r2SCAN+rVV10 gives a C atom (in C6H20Hf2N3O3; bonded to 3 H and N; one of 6 alike) of the adsorbed product of the step Hf-O-H* + Hf(NMe2)4 → Hf-O-Hf(NMe2)3* + HNMe2 (earlier: HfCl4 binds at O-H and loses Cl as HCl, then H2O replaces the grafted group's Cl with OH, releasing HCl (three times)) on (101)-oriented α-cristobalite SiO₂ with a single-silanol surface concentration of 4.9 × 10¹⁴ cm⁻² (coverage 0.61 per nm²) (remark: the product may have lower forms) a shortest bond length C-H of 1.09 Å, a longest bond length C-H of 1.10 Å, a bond length C-N of 1.46 Å and a height above the adsorbate-free surface's top heavy atom of 2.5 Å.